Simulation summary

1. amorphous In2O3, O atom (of those within 4 Å) whose 1s level changes most at an O vacancy (charge 0): DFT (r2SCAN) (remark: such values missed their lab check; a learned potential made the glass; most sites may ionize in a larger cell; some sites aren't minima in HSE06; some sites include a lasting rearrangement of the glass) mean magnitude of the ¹⁷O quadrupolar coupling constant C_Q over 21 sites 3.49 MHz, unsigned ¹⁷O QCC (C_Q), min. over 21 sites 1.33 MHz, maximum magnitude of the ¹⁷O quadrupolar coupling constant C_Q over 21 sites 5.85 MHz, SD (1σ) of abs(C_Q) for ¹⁷O over 21 sites 1.37 MHz, size of the quadrupole coupling C_Q of ¹⁷O, mean over the 8 sites where it's bonded to 3 In 4.83 MHz, size of the quadrupole coupling C_Q of ¹⁷O, mean over the 13 sites where it's bonded to 4 In 2.66 MHz
2. cyclo[CH2CH2CH2CH2CH2]_ads → cyclo[CH2CH2CH2CH2CH]_ads + H_ads at the platinum (111) surface: harmonic transition-state theory on rev-vdW-DF2 (remark: this method missed its lab check on barriers) log10 kf(200 °C) in s⁻¹ 6.7, log10 kf(300 °C) in s⁻¹ 7.8, log10 kf(400 °C) in s⁻¹ 8.6, log10 of the reverse rate constant in s⁻¹ at 300 °C, per site at unit coverages 6.1, log10 of the reaction probability per gas-surface collision at 300 °C -2.6
3. alpha-aluminium oxide (R-3c), Mg_Al-Ge_Al, charge -1, spin 1/2, about C3 symmetry, nucleus: Al with 6 O at 1.85 to 2.00 Å, 3.53 Å from the atom with the most spin, mean of 3 alike: r2SCAN on HSE06 geometries (remark: this charge is never the stable one; the isotropic part lacks core polarization) ²⁷Al Fermi contact coupling A_iso 3.27 MHz, ²⁷Al anisotropic hyperfine constant b (A∥ = a + 2b) 0.68 MHz
4. amorphous In-Zn oxide (In:Zn = 1:3), In atom (with a share of the trapped electrons; neighbours O at 2.12, 2.16 and 2.18 Å; H at 2.01 Å; nearest metal Zn at 2.68 Å; 1.53 Å from the defect) at an O vacancy holding one H (charge -1; as H on metal; the missing O was bonded to 1 In and 3 Zn; nearest metals In at 1.5 Å, Zn at 1.8 Å, Zn at 1.9 Å, Zn at 2.2 Å and In at 3.3 Å): LAK on r2SCAN geometries (remark: such values missed their lab check, which had only other elements; a learned potential made the glass; it may ionize in a larger cell; metals trap two of the electrons, and in HSE06 such forms are almost never as stable as charge +1) ¹¹⁵In quadrupole coupling C_Q (eQV_zz/h) 79 MHz, ηQ 0.34
5. wurtzite aluminium nitride, point defect W_Al, charge state +1, S = 1, approximately C_3v symmetry: r2SCAN on HSE06 geometries total net spin on aluminum atoms 0.16 electrons, total net spin on nitrogen atoms 0.42 electrons, total net spin on tungsten atoms 1.42 electrons
6. ordered In0.25Al0.75As (P-43m), point defect C_As, chemically ordered alloy, growth conditions giving the lowest formation energy, Δμ(C) = 0 eV, Δμ(As) = -0.78 eV with respect to elemental C and As: r2SCAN with HSE06 band edges (remark: not checked against measurements) E_form at the VBM (q = -1) 2.43 eV, defect formation enthalpy with the Fermi energy at midgap 1.35 eV
7. decomposition of (CH3)2NNH2* into CH3N(CH2)NH2* and H* over Ir(111) with MeCp preadsorbed at 1.9 × 10¹⁴ cm⁻², surface cell area 1.61 nm²: rev-vdW-DF2 TS C···H distance (bond cleavage) 1.53 Å, absolute value of the transition-state imaginary frequency, frozen slab 820 cm-1, net adsorbate charge at the transition state from Bader analysis 0.21 e, ZPE difference between transition state and initial state -0.13 eV
8. GaN(10-10) with each surface Ga terminated by one F and each surface N by one H, etch step *GaF + *NH + HF(g) + H2O(g) → *GaF-F + *NH-H + H2O(g) (HF splitting its H-F bond over GaF and NH, with H2O as the proton's relay), 0.99 nm² surface cell: r2SCAN+rVV10 (remark: the saddle covers only a later part of the step) transition-state shift in the cell's outward dipole moment, referenced to the surface before the step 0.28 e Å
9. InGaZnO4 in a low-density amorphous state at 5.24 g/cm³, O atom (neighbours Zn at 2.06 Å (which has 4 O), In at 2.16 Å (5 O), In at 2.21 Å (3 O), In at 2.22 Å (5 O); 3.08 Å from the defect) at an O vacancy holding one H (charge 0; as H on metal; the missing O was bonded to 2 In and 1 Ga; nearest metals Ga at 1.9 Å, In at 2.3 Å, In at 2.4 Å, In at 2.9 Å and Ga at 3.2 Å): LAK on r2SCAN geometries (remark: a learned potential made the glass; this form is never the stable one in HSE06) s-like net spin within the atom's PAW radius 0.013 electrons, p-orbital spin population in the atom's PAW sphere 0.079 electrons
10. α-quartz SiO2(0001) with a geminal silanol density of 9.7 nm⁻², one impact of a neutral 25 eV Ar atom, impacting along the normal, in-plane distances 1.53 Å from the uppermost O and 1.77 Å from H 0.1 Å below the top, at 0 K, when the force on the projectile peaks: r2SCAN molecular dynamics (remark: one trajectory, not a mean) F_net on the projectile 20.3 eV/Å, internuclear distance between the projectile and the closest O atom 1.75 Å, vertical distance of the projectile below the host's top atom (negative above it) 0.09 Å
11. HBr on bare beta-Si3N4(10-10), coverage 0.76 per nm², reacted: split into Br (on Si) and H (on N), 1 Br-H bond opened: RPBE-D3//r2SCAN+rVV10 (remark: not checked against measurements; other products may be lower) reaction energy for chemisorption from the gas, with reaction at the surface (negative = exothermic) -3.90 eV
12. alpha-tellurium(IV) oxide, point defect Li_Te: DD-RSH-CAM (remark: this charge state isn't settled) shortest Li–O separation, defect charge -1 1.85 Å, off-center distance of the Li dopant, charge state -1 0.34 Å, shortest Li–O separation, defect charge -3 1.87 Å, off-center distance of the Li dopant, charge state -3 0.31 Å
13. an extra Sb atom in amorphous TaC, relaxed from the largest voids, mean over sites: DFT (r2SCAN) (remark: a learned potential made the glass) Bader charge of Sb at its equilibrium site -0.33 e, Sb Bader volume at the local minimum 22.5 Å^3, μ(Sb) at the equilibrium site 0 Bohr magnetons, dNN of Sb at its relaxed site 2.52 Å
14. diamond cubic elemental silicon (Fd-3m), Te_Si-Bi_Si, ground-state configuration in each charge state: DFT (r2SCAN) V_rel (q = 0) 25.6 Å^3, slope of the defect formation energy versus biaxial strain in the (001) plane (tensile positive) for charge state 0 -196 meV/%, strain derivative of the defect formation energy for uniaxial stress along [110] (tensile strain positive), charge state 0, minimum over defect orientations -105 meV/%, highest slope of formation energy vs. tensile strain among defect orientations, uniaxial stress along [110], charge 0 -78 meV/%
15. H abstraction, Mo((CH3)3CN)2(N(CH3)2)2(ads) → Mo(CH3C(CH2)(CH3)N)((CH3)3CN)(N(CH3)2)2(ads) + H(ads), on Mo(321) with 7.8 O atoms/nm² preadsorbed, surface cell area 1.67 nm²: harmonic transition-state theory on rev-vdW-DF2 (remark: this method missed its lab check on clean surfaces' barriers; the layer rearranges into a higher form than its reference, and a lower one may exist; may be too fast, as any rise to the separated fragments isn't counted) log₁₀ of the reaction probability per gas-surface collision at 300 °C, without blocking by the layer 0.0
16. cubic Y2O3 (Ia-3), Al on Y's site next to Si on Y's site, charge 0, spin 1/2, on the Y site with 6 O at a mean 2.28 Å and the Y site with 6 O at a mean 2.28 Å, about C1 symmetry, nucleus: Y with 6 O at 2.22 to 2.79 Å, 3.91 Å from the atom with the most spin: DD-PBE0 on HSE06 geometries (remark: this charge is never the stable one) net unpaired spin inside the atomic Voronoi polyhedron 0.215 electrons
17. scandium trialuminide (Pm-3m), V_Al–Br complex, Br coordination: 4 Sc + 8 Al, vacancy E_f included, Br ref.: HBr with H2 evolved, Al ref.: pure element: DFT (r2SCAN) (remark: not checked against measurements) energy of solution ΔE_sol (ZPE not included) 2.62 eV, heat of solution with zero-point correction 2.61 eV
18. HfI4 adsorbed on Si-terminated HfSi(210) (axes b < c < a): RPBE//rev-vdW-DF2 (remark: the same calculation in rev-vdW-DF2 missed its lab check) chemisorption or physisorption energy (negative if bound) -1.46 eV, formation energy, ΔE_form, using solid Hf, HI gas and H2 gas as references -6.42 eV
19. N vacancy in the vicinity of the a-Si3N4/a-Al2O3 interface, 1.8 Å from interface 2 in a-Si3N4, coordinated by 3 Si: hybrid DFT (HSE06) (remark: one site in one model; this method missed its lab check; includes rebonding) charge transition level above the a-Si3N4 VBM for 0 → +1, at the fixed geometry of the initial charge state 1.14 eV, structural relaxation energy after vertical charging, q = 0 to q = +1 1.71 eV, ΔQ between the relaxed geometries of charge states +1 and 0 4.7 amu^½ Å
20. cluster of 4 aluminum atoms on hydroxylated monoclinic HfO2(-111) with terminal and bridging OH densities of 2.3 and 2.3 per nm², putative global minimum, unreacted with the surface: r2SCAN+rVV10 (remark: this method missed its lab check) Eb/n relative to isolated adatoms (positive = attractive) 0.29 eV, E_form per atom (vs. bulk metal) 1.00 eV, average binding energy per atom of the supported cluster, free-atom reference (positive = bound) 2.73 eV
21. titanium(IV) carbide (Fm-3m), point defect Ar_i, minimum-energy configuration, Ar_C plus kicked-out C, Ar coordination 6 Ti + 4 C, off-lattice host C: DFT (r2SCAN) (remark: rough, from a coarse k-mesh) relaxation volume ΔV_rel 19.6 Å^3
22. diffusion of the pair of substitutional P and a vacancy on Ni sites along the Σ7 (321)[-111] symmetric tilt grain boundary in CsCl-type NiAl: DFT (PBEsol) (remark: not checked against measurements) migration barrier along [-111] 1.75 eV, migration barrier along [1-45] 1.75 eV
23. Al(001)/P4mm-BaTiO3(001)/Al(001) junction in short circuit, 16 cation planes thick, ending in TiO2 below and BaO above, fcc Al strained to fit the film, started as one domain, polarized toward the top interface, polarity named as it started: r2SCAN+rVV10 (remark: not checked against measurements; the film split into two opposed domains, so its polarization and field are only means; an electrode reconstructed; carriers spilled into the film in r2SCAN+rVV10, so barriers and fields reflect a pinned band edge, not the interface; rough, as the potential in the film isn't linear) mid-film electric displacement -1.1 μC cm⁻²
24. Co (P63/mmc), in uniaxial strain normal to (11-20), lateral lattice held: DFT (PBEsol) (remark: past the first instability in PBEsol) true stress at 12% elongation 26.2 GPa, true stress at 15% elongation 28.0 GPa, true stress at 18% elongation 29.3 GPa, true stress at 21% elongation 30.4 GPa, true stress at 24% elongation 31.3 GPa, true stress at 27% elongation 32.0 GPa
25. reaction of HF with Hf(OH)3–OHf(OH)3 (model compound for HfO2) that cleaves the Hf–O linkage in aqueous solution, 1 further explicit water, [etchant] = 1 M, path with the metal binding the incoming group first: PBE0-D3(BJ)/SMD//B3LYP-D4 (remark: this method missed its lab check; includes the metal's uptake of water; the metal may hold too few waters; forms with a further bridge, which can be much lower, were left out) Gibbs free energy of the reactant complex relative to the separated reactants at 25 °C -19.2 kJ/mol, ΔG‡(TS1) vs. separated reactants (Hf–F formation + H transfer, 25 °C) -4.4 kJ/mol, relative Gibbs energy of intermediate 1 (bond intact, new group other than H2O on the metal center, 25 °C, separated reactants = 0) -73.8 kJ/mol, Gibbs energy ΔG of transition state 2 (transfer of hydrogen) relative to the infinitely separated reactants at 25 °C -33.9 kJ/mol, ΔG of the second intermediate vs. separated reactants (bond intact, new ligand other than H2O on the metal, 25 °C) -71.9 kJ/mol, G_rel of the 3rd TS (Hf-O bond-breaking step, T = 25 °C, zero at isolated reactants) -12.3 kJ/mol
26. the reaction W(cyclo[CCHCHCHCHCH])* → W* + cyclo[CCHCHCHCHCH]* on W(110): harmonic transition-state theory on RPBE//rev-vdW-DF2 (remark: an adsorbate's ring lies on the surface, and has nearly left its metal) log10 kf(200 °C) in s⁻¹ 4.8, log10 kf(300 °C) in s⁻¹ 6.3, log10 kf(400 °C) in s⁻¹ 7.3
27. bare TiN(100), Ga atom (in C4H10Ga; bonded to 2 C, and to N and Ti of the surface) of the adsorbed product of the step GaEt3 → GaEt2* + Et*, coverage 0.86 per nm²: r2SCAN+rVV10 (remark: the product may have lower forms) d_min(Ga–C) 2.02 Å, maximum Ga–C bond length 2.03 Å, Ga–N bond length to the surface 2.17 Å, Ga–Ti bond length to the surface 2.59 Å, Δz above the uppermost heavy atom of the adsorbate-free surface 2.1 Å
28. Si etch reaction in which HF2⁻(aq) accompanied by NH4⁺(aq) cleaves the Si-Si bond of the model cluster SiF3-SiH3, microsolvated by 3 additional H2O, c(preassociated etchant) = 1 mol/L, associative path: r2SCAN-D4/SMD//B3LYP-D4 (remark: this method missed its lab check) effective activation Gibbs energy at 25 °C (maximum rise above the lowest preceding minimum, reactants included) 52.8 kJ/mol, log10 k (Eyring, per bond, k in s⁻¹, 25 °C, 1 M preassociated etchant) 3.5
29. Rh(EtCp)(cod) adsorbed on Rh(211) precovered with 7.9 O per nm², 1.78 nm² cell, cod: 1,5-cyclooctadiene: rev-vdW-DF2 nearest surface Rh distance from adsorbate C 2.21 Å, longest C-C bond length in the adsorbate 1.54 Å, longest Rh-C bond length in the adsorbate 2.33 Å
30. Ge on Ga's site with added H near the interface of Si3N4 on the polar faces of GaN, in the GaN, 3.2 Å away from interface 1 with Si3N4, gallium face (0001): DFT (r2SCAN) (remark: one site in one model; the passivant doesn't stay bonded at the defect; not checked against measurements) EB for H relative to H_i 4.9 Å into GaN (EF at GaN VBM, EB > 0 bound) -0.50 eV, H binding energy, interstitial reference 4.9 Å into the GaN (positive = bound), EF at the GaN midgap -0.50 eV
31. ordered Hf0.5Zr0.5O2 (Pc), H_i-Sr_Hf, polar orthorhombic phase, Hf and Zr in alternate (001) planes, charge 0, spin 1/2, about C1 symmetry, nucleus: Zr with 7 O at 2.02 to 2.31 Å, 2.1 Å from the atom with the most spin: DD-PBE0 on HSE06 geometries (remark: this charge is never the stable one; the isotropic part is numerically unsure by about 3 MHz; the isotropic part lacks core polarization) isotropic component of the ⁹¹Zr hyperfine tensor 14.9 MHz
32. a-TiO2, reaction Ti-O + CH3OH → Ti-OCH3 + H-O of one molecule with one Ti-O bond, single 1.84 Å bond picked for low TS energy, attacked Ti 6-fold coordinated by O, leaving O 2-fold coordinated by Ti, bond angle at that O 101°: r2SCAN+rVV10 (remark: barely checked against measurements; a learned potential made the glass; other bonds change too; probably about 0.2 eV too low, to judge by coupled cluster on molecules; the search is unsure in glasses with a metal) activation energy relative to the molecule's lowest-energy state next to the bond 0.30 eV